Calculated properties

With r²SCAN, we obtain for Sr2Zn3In4Sn (space group P-4m2, tetragonal) a volume-normalized absorption cross section of a small nanosphere in water (400–700 nm) of 11 μm²/μm³ and a volume-normalized absorption cross section of a small nanosphere in water (700–1350 nm) of 5.0 μm²/μm³.
With r2SCAN+rVV10 shifted to the HSE06 gap, we obtain for magnesium telluride (space group P4_2/mnm, tetragonal) a n(0) of 2.23, a high-frequency dielectric constant of 4.98, a n(589 nm) of 2.36, a static electronic birefringence of 0.002, a birefringence at a wavelength of 589 nm of 0.003 and a V-number of 13.
Calculations on BaPd2Al (space group R-3m, rhombohedral) with r²SCAN yield an ωp of 4.60 eV, a Fermi velocity vF (rms) of 6.34 ×10⁵ m/s, a ρ0λ product of 15.8 ×10⁻¹⁶ Ω m², a minimum plasma energy ħω_p of 2.53 eV, a largest principal plasma frequency of 5.35 eV and a best-axis ρλ of 12.3 ×10⁻¹⁶ Ω m².
Calculations on Pt2InAl (space group Pmmm) with r²SCAN yield an E_f of -0.77 eV per atom.
With r2SCAN+rVV10 shifted to the HSE06 gap, we obtain for C16H14O2 (space group P2_1, monoclinic) an optical absorption edge at 1 μm⁻¹ (direct transitions only) of 3.88 eV, a calculated onset energy in excess of the band gap Eg of 0.00 eV, an optical absorption edge at 10 μm⁻¹ (direct transitions only) of 3.90 eV, a direct absorption coefficient at 589 nm of 0.00 per μm and an ideal solar cell efficiency for a 0.5 μm thick absorber with direct absorption only of 0.1 %.
With r2SCAN+U, we obtain for Na4NiCo3O8 (space group R-3m, rhombohedral) a magnetic moment of 0.06 μ_B/atom.
Calculations on NaAu2Sb2 (space group C2/m, monoclinic) with r2SCAN+rVV10 yield an imaginary part of the interband dielectric function at 3 eV of 16 and an imaginary part of the interband dielectric function at 5 eV of 5.7.
Calculations on LaTiOsO6 (space group P312, trigonal) with r²SCAN yield a dNN(Os–O) of 1.96 angstrom, a dNN(Ti–O) of 1.96 angstrom and a dNN(La–O) of 2.44 angstrom.
With r2SCAN+rVV10 shifted to the HSE06 gap, we obtain for Pb4MnS5 (space group I4, tetragonal) a calculated onset energy in excess of the band gap Eg of 0.16 eV, an optical absorption edge at 10 μm⁻¹ (direct transitions only) of 2.21 eV, a direct absorption coefficient at 589 nm of 6.5 per μm and an ideal solar cell efficiency for a 0.5 μm thick absorber with direct absorption only of 25.4 %.
With r2SCAN+rVV10, we obtain for HgCdBr4 (space group P-4m2, tetragonal) an electron effective mass in the ab plane of 0.31 m_0 and a c-axis electron effective mass of 0.37 m_0.
With r²SCAN, we obtain for the 119Sn Mössbauer spectrum of Ag2HgSnF8 (space group P2/m, monoclinic) a Sn isomer shift relative to CaSnO3 or SnO2 of -0.22 mm/s, a quadrupolar splitting for Sn of -0.34 mm/s, an EFG tensor eigenvalue Vzz for Sn of 4.13 ×10²¹ V/m² and a Sn-site field-gradient asymmetry parameter of 0.13.
Calculations on BaAu3Ge (space group P4/nmm) with r²SCAN yield a V/N of 23.5 Å³ per atom.
With r²SCAN, we obtain for Ti4Ta2Au3C3 (space group C2/c) a dNN(Ti–C) of 2.12 angstrom, a dNN(Ta–C) of 2.13 angstrom and a dNN(Ti–Au) of 2.86 angstrom.
With r²SCAN, we obtain for Sc2ZnAl5 (space group Pbam) a Re(ε) at 633 nm of 9.4 and an ε″(633 nm) of 31.
Calculations on CsAlH (space group R-3m, rhombohedral) with r2SCAN+rVV10 yield an average Bader charge of Cs of 0.68 e, an average Bader charge of Al of 0.15 e and an average Bader charge of H of -0.83 e.
With r2SCAN+U, we obtain for SrCrO(AsO4) (space group C2/c, monoclinic) a magnetic moment of 0.00 μ_B/atom.
With r²SCAN, we obtain for BaCa(SO4)2 (space group P-3m1) an elastic stiffness constant C11 of 100 GPa, an elastic stiffness constant C12 of 48.6 GPa, an elastic stiffness constant C13 of 37.6 GPa, an elastic stiffness constant C33 of 80.0 GPa, an elastic stiffness constant C44 of 33.8 GPa and an elastic stiffness constant C14 of 13.4 GPa.
Calculations on CaLa2IrO6 (space group P2_1/c, monoclinic) with r²SCAN yield a La 5d PDOS per atom integrated over occupied states of 1.2, a centre of gravity of the occupied La 5d states with respect to the top of the valence band of -4.05 eV, a La 4f PDOS per atom integrated over occupied states of 0.2, a centre of gravity of the occupied La 4f states with respect to the top of the valence band of -2.99 eV, an Ir 5d PDOS per atom integrated over occupied states of 6.6 and a centre of gravity of the occupied Ir 5d states with respect to the top of the valence band of -3.47 eV.
Calculations on Nb4MoSi3 (space group I4/mcm, tetragonal) with r²SCAN yield an elastic stiffness constant C11 of 393 GPa, an elastic stiffness constant C12 of 146 GPa, an elastic stiffness constant C13 of 116 GPa, an elastic stiffness constant C33 of 383 GPa, an elastic stiffness constant C44 of 95.0 GPa and an elastic stiffness constant C66 of 138 GPa.
Calculations on ScHf5N6 (space group C2/m, monoclinic) with r²SCAN yield an imaginary part of the interband dielectric function at 3 eV of 0.51 and an imaginary part of the interband dielectric function at 5 eV of 2.6.
With HSE06, we obtain for K2Cu(SO4)2·6H2O (space group P2_1/c, monoclinic) a magnitude of the largest Cu magnetic moment within atomic spheres of 0.80 μB.
With r²SCAN, we obtain for gamma-brass Ag9In4 an imaginary part of the interband dielectric function at 0.5 eV of 90, an imaginary part of the interband dielectric function at 0.75 eV of 105, an imaginary part of the interband dielectric function at 1 eV of 86, an imaginary part of the interband dielectric function at 1.25 eV of 51, an imaginary part of the interband dielectric function at 1.5 eV of 38 and an imaginary part of the interband dielectric function at 2 eV of 18.
Calculations on ZrMn2Ni9 (space group P4/mmm, tetragonal) with r²SCAN yield a logarithmic derivative of the magnetic moment with respect to volume of 0.82 and an incompressibility K of 182 GPa.
Calculations on Co2Pd6Cu (space group P-6m2) with r²SCAN yield an EFG tensor eigenvalue Vzz for Co of -0.76 ×10²¹ V/m², a Co-site field-gradient asymmetry parameter of 0.00, a modulus of the cobalt nuclear quadrupole coupling e²Qq/h of 7.71 MHz, a highest ν_NQR(Co) of 1.65 MHz, an EFG tensor eigenvalue Vzz for Cu of -1.56 ×10²¹ V/m² and a Cu-site field-gradient asymmetry parameter of 0.00.
Calculations on Nb2Co2Pt (space group P4/mbm, tetragonal) with r²SCAN yield a λ_dip (reflectance) of 560 nm and a reflectance at the dip of 54 %.
Calculations on Cu2TcI6 (space group R-3, rhombohedral) with r2SCAN+rVV10 yield an electron effective mass in the ab plane of 1.7 m_0 and a c-axis electron effective mass of 2.7 m_0.
Calculations on the 193Ir Mössbauer spectrum of C26H22Cl2IrN6 (space group P-1) with r2SCAN+rVV10 yield a chemical isomer shift of Ir relative to iridium metal of -0.56 mm/s.
With r2SCAN+U+rVV10, we obtain for RbNpVCl6 (space group P-31c, trigonal) a formation energy relative to the convex hull of 82 meV per atom, a ρ of 3.44 g/cm3 and a heat of formation with spin-orbit effects included of -2.051 eV per atom.
Calculations on YbPt (space group Pnma, orthorhombic) with r²SCAN (remark: metallic, and in good metals electrons carry most of the heat) yield a bulk-to-shear modulus ratio of 2.58, a speed of sound (longitudinal) of 3.19 km s⁻¹, a shear-wave speed cs of 1.61 km s⁻¹, an average elastic wave velocity vm of 1.81 km s⁻¹, a Debye temperature of 193 K and a κ_min of 0.46 W/m·K.
Calculations on Sc5SiTe5 (space group C2/m, monoclinic) with r2SCAN+rVV10 yield an average Bader charge of Sc of 1.62 e, an average Bader charge of Si of -1.95 e and an average Bader charge of Te of -1.23 e.
With r²SCAN, we obtain for Ni9Sn2Sb (space group P4/mmm, tetragonal) a volume-normalized absorption cross section of a small nanosphere in water (400–700 nm) of 21 μm²/μm³ and a volume-normalized absorption cross section of a small nanosphere in water (700–1350 nm) of 2.9 μm²/μm³.
With r2SCAN+rVV10, we obtain for GaBi3 (space group Pm-3m, cubic) a bulk modulus of 53 GPa.